Computed values

ScF$_3$ (bulk) in Pm-3m, etch reaction ScF3(s) + 3 CF3COOH(g) → Sc(CF3COO)3(g) + 3 HF(g) by HSE06-D3(BJ)//r2SCAN+rVV10 (remark: only r2SCAN+rVV10 has a lab check's verdict) => overall reaction energy per atom removed 3.32 eV